Simulation summary

Within DFT (LDA), ordered ScTe0.5Se0.5 (P4/mmm, #123) is found to have an elastic Debye temperature θD of 310.0 K.
Within DFT-r2SCAN, Eu2Pt6Si (C2/m, #12) is found to have a magnetization M of 1.49 μB/atom.